* Sn2 Zr1 (010) [Fddd, #70], film thickness 7.3 Å: r2SCAN (remark: doubtful: it includes the strain energy of another functional's geometry) surface energy per unit area 1.05 J/m²
* CuAu-ordered GaAlAs2 [P-4m2], neutral Ga-on-As antisite, 32-atom cell, from the pure elements: MACE-MPA-0+D3(BJ) (machine-learned potential) defect formation energy 1.75 eV
* Ge3 Si3 Sn2 [P3m1, #156], In_Sn center (next to 1 Ge and 3 Si), 25% In-doped: r2SCAN+D3(BJ) (remark: doubtful) net spin magnetisation per cell 0.175 μB, largest local spin magnetic moment μ_spin 0.044 μB
* hafnium titanate [I4̄m2, #119], V_O (q = 0) center (next to 1 Hf and 2 Ti), 30-atom simulation cell: PBEsol+U net spin magnetisation per cell 2 μB, largest local spin magnetic moment μ_spin 0.419 μB
* zinc-blende GaBi [F-43m], (110) surface, 4.5 Å film: PBEsol mean NN distance 2.707 Å, slab thickness between the outermost nuclei 2.874 Å, minimum interatomic distance 2.707 Å
* cubic CuTi₂S₄: PBE highest zone-center phonon frequency of the computed cell 392.3 cm-1
* Si2 Ta1 Ti1 [R3̄m, #166], Tiᵢ (q = 0) center, relative to the pure elements, supercell of 28 atoms: MACE-MPA-0 (machine-learned potential) defect formation energy 0.04 eV
* pyrite-type NiS2 [Pa-3], (001) surface, 5.5 Å film: PBEsol mean NN distance 2.162 Å, slab thickness between the outermost nuclei 4.052 Å, minimum interatomic distance 2.116 Å
* monoclinic InGaO₃ (100), film thickness 19.1 Å: r2SCANh ionisation energy 7.52 eV
* Mn1 Te2 Zn1 [R3m, #160]: PBEsol (remark: not the ground state) magnetic moment per atom 1.24 μB/atom
* Hf1 Se4 Zr1, 2D form: HSE06 calculated VBM–CBM gap 1.07 eV
* platinum ditelluride, 2D form: PW91 E_vac − E_CBM 4.06 eV
* CdZnSe2 [R3m]: PET-OMat-S (machine-learned potential) cell volume per atom 26.7 Å3/atom
* titanium nitride, O_N center, sublattice concentration 1/16: PBE (remark: doubtful) substitutional energy -1.72 eV
* Be1 Cd1 Se1 Te1 [P3m1, #156], Sb_Te center, sublattice concentration 1/9: PBE0 (remark: doubtful) net spin magnetisation per cell 1 μB
* Bi2 Ge1 Te4, Cd_Bi center in a sheet, in-plane εxx = εyy = +1%, 1/8 substitution: PBEsol unit cell dimension a 4.336 Å, geometric thickness (center to center of the outermost atoms) 10.78 Å, mean dopant–neighbour distance over the 6 closest atoms 3.085 Å, change in the in-plane area per atom 0.000 %
* HfS2 [P63/mmc], sheet, 2 layers: HSE06 E_vac − E_CBM 5.86 eV
* ZrTe5 [Cmcm], sheet, 2 layers: r2SCAN+D3(BJ) mean NN distance 2.885 Å, geometric thickness (center to center of the outermost atoms) 12.84 Å, mean interlayer distance 7.422 Å
* La1 Nb2 O8 Y1 [P2, #3]: r2SCAN calculated VBM–CBM gap 3.84 eV
* tungsten mononitride (101̄0) [P6₃mc, #186], film thickness 10.1 Å: PBEsol WF 4.95 eV [experiment: WN (phase not stated): work function 5 eV (capacitor top electrode material)]
* As1 In3 P2 (100) [I4̄m2, #119], film thickness 8.4 Å: HSE06@PBE calculated VBM–CBM gap 1.72 eV
* Cu1 Hg1 I4 Li1 [P222, #16]: PBE (remark: doubtful) conduction-band effective mass 0.27 m₀
* Mo3 S8 Ti1 [P6̄m2, #187], Sᵢ (q = 0) center, 36-atom simulation cell: LAK average DOS within approximately ±0.4 eV of the Fermi level 0.136 states/eV per atom
* Hg1 La2 Pb1 Si2 (010) [Imm2, #44], film thickness 9.1 Å: rev-vdW-DF2 average DOS within approximately ±0.2 eV of the Fermi level 0.442 states/eV per atom
* Bi4SeS5 [Pm], sheet, 1 layer: PBE+D3(BJ) cleaving energy 0.36 J/m²
* WSSe [R3m], sheet, 1 layer: PBE+D3(BJ) (remark: doubtful) ionisation energy 5.03 eV
* GaAl6As7 [Cm], neutral As vacancy (site 6 of 7), 42-atom cell, from the pure elements: PBE+D4 (remark: doubtful: it includes the strain energy of another functional's geometry) defect formation energy 4.29 eV
* rock-salt YS [Fm-3m], (001) surface, 5.5 Å film: PBEsol calculated VBM–CBM gap 0.00 eV [experiment: bulk YS (Fm-3m): band gap 0 eV (a metal, no gap)]
* In [P63/mmc], (10-10) surface, 5.8 Å film: MACE-MPA-0 (machine-learned potential) (remark: doubtful) surface energy per unit area 0.33 J/m² [experiment: In (I4/mmm): mean surface energy 0.674 J/m² (high temperature, near melting point)]
* Fe2AlB2 [Cmmm], (100) surface, 8.7 Å film: r2SCAN (remark: doubtful) WF 4.70 eV
* C5 Ge1 Si5 Sn1 [Pm, #6]: PBE (remark: doubtful: it includes the strain energy of another functional's geometry) E_f 0.23 eV atom⁻¹
* Au2 Cu1 Sn3 [P6₃/mmc, #194], Ga_Au center, 8.33% Ga-doped: PBEsol average DOS within approximately ±0.4 eV of the Fermi level 0.348 states/eV per atom